L12 Au3Cu, Rh-for-Cu substitution (RhCu), 1/8 substitution
functional: r²SCAN
ΔE_sub: 0.67 eV